First-principles data

Formula & System & Theory & Remark & out-of-plane polarisation at the film centre normalised to the bulk value [%] \\
\hline
short-circuited TiN(111)/Hf0.5Zr0.5O2(001)/TiN(111) capacitor with a polar Pca2_1 film and Ti-terminated electrodes & 8 cation planes thick, ordered alloy, rock-salt TiN strained to fit the film, abrupt single-domain model, polarization counted from cubic fluorite, with Nb in place of all the outermost cations and 1/2 O added for each outermost cation at its top interface, polarized away from the top interface & r2SCAN+rVV10 & not checked against measurements; the film became distorted at an interface & 77 \\